When Na2BeSiSe4 in I-4 is calculated with HISS, the band gap calculated with HISS is 4.16 eV and the computed excess of the smallest direct bandgap over the fundamental bandgap at the HISS level is 0.00 eV.